First-principles data

- AlO6Sc3 (Cmc2_1, orthorhombic), O-site S (site 2 of 4), S doping level: 8.33%: HSE06 hybrid DFT computed widest gap near the Fermi level 5.221 eV, computed gap between filled and empty levels 5.221 eV
- MgHfTi2O7 (C2), neutral Hf-on-Ti antisite, 33-atom cell, from the pure elements: r2SCAN meta-GGA formation energy -0.5 eV